## ScAlRh2 (Fm-3m), on the lattice of ScZrRh2
PBEsol results
N(E) within ~0.2 eV of EF: 0.250 states/eV per atom
mean carrier speed at the Fermi energy: 3.962 10⁵ m/s

## SnC (tin monocarbide) (Imm2, #44), using the GeC cell parameters
HSE06 results
N(E) within ~0.2 eV of EF: 0.064 states/eV per atom

## TaYAs (I4/mmm, #139), +2.25% biaxial (001) strain at constant perpendicular cell length
PBEsol results
N(E) within ~0.2 eV of EF: 0.639 states/eV per atom
E_strained − E_unstrained: 18.79 meV/atom
mean in-plane stress σ∥ (positive = tensile): 6.360 GPa

## GaAu3Ba2 (Pmm2, #25)
r2SCAN results
N(E) within ~0.2 eV of EF: 0.534 states/eV per atom

## Zr2C (dizirconium carbide) (R-3m, #166)
r2SCAN results
N(E) within ~0.2 eV of EF: 0.557 states/eV per atom
mean carrier speed at the Fermi energy: 3.910 10⁵ m/s
direction-averaged Drude plasma frequency: 3.923 eV
in-plane Drude plasma frequency: 4.319 eV
intraband plasma energy for polarisation parallel to the c axis: 2.975 eV
product of resistivity and electron mean free path, averaged over directions: 14.95 10⁻¹⁶ Ω m²

## FeB-type TiSi (Pnma)
rev-vdW-DF2 results
N(E) within ~0.2 eV of EF: 0.306 states/eV per atom

## Ag2AuNi (R3m, #160)
SOGGA results
N(E) within ~0.2 eV of EF: 0.630 states/eV per atom
mean carrier speed at the Fermi energy: 4.957 10⁵ m/s
degree of spin polarisation around EF: -33.00 %
largest on-site spin moment: 0.306 μ_B

## Al2RhTi (I4/mmm, #139), under an applied pressure of 4.5 GPa
PBEsol results
N(E) within ~0.2 eV of EF: 0.894 states/eV per atom
mean carrier speed at the Fermi energy: 2.197 10⁵ m/s
degree of spin polarisation around EF: 79.53 %
largest on-site spin moment: 0.910 μ_B

## CsCl-type CoSi (Pm-3m), -2.25% biaxial strain in the (001) plane
HSE06 results
N(E) within ~0.2 eV of EF: 0.093 states/eV per atom
degree of spin polarisation around EF: 49.01 %
largest on-site spin moment: 1.074 μ_B
E_strained − E_unstrained: 10.44 meV/atom
mean in-plane stress σ∥ (positive = tensile): -7.695 GPa

## W3Al2Ta (P4/mmm, #123)
HSE06 results
N(E) within ~0.2 eV of EF: 0.571 states/eV per atom

## SbAuNiSn (P3m1, #156)
r2SCAN results
N(E) within ~0.2 eV of EF: 0.412 states/eV per atom
mean carrier speed at the Fermi energy: 7.348 10⁵ m/s
direction-averaged Drude plasma frequency: 5.915 eV
in-plane Drude plasma frequency: 6.439 eV
intraband plasma energy for polarisation parallel to the c axis: 4.693 eV
product of resistivity and electron mean free path, averaged over directions: 11.89 10⁻¹⁶ Ω m²

## PbSrP (P4/nmm, #129), under an applied pressure of 4.5 GPa
PBEsol results
N(E) within ~0.2 eV of EF: 0.243 states/eV per atom

## W2Ta (Cmcm, #63), using the TaNb2 cell parameters
PBEsol results
N(E) within ~0.2 eV of EF: 0.468 states/eV per atom

## Fe2Si (diiron silicide) (P-3m1, #164), (0001) biaxial strain, ε = +1%
PBEsol+SOC results
N(E) within ~0.2 eV of EF: 0.594 states/eV per atom
largest on-site spin moment: 2.530 μ_B
magnitude of the largest atomic orbital magnetic moment: 0.044 μ_B

## CGe2Si5 (P3m1, #156), applied [11-20]–[1-100] shear of +2.25%
PBEsol results
N(E) within ~0.2 eV of EF: 0.092 states/eV per atom
E_strained − E_unstrained: 1.509 meV/atom
τ: 1.226 GPa

## CaRhAl4Si2 (P4/mmm)
PBEsol results
N(E) within ~0.2 eV of EF: 0.195 states/eV per atom
Hill-averaged shear modulus GH: 56.52 GPa
Young's modulus E in the Hill approximation: 141.9 GPa
C11: 161.2 GPa
C12: 60.45 GPa
C13: 62.03 GPa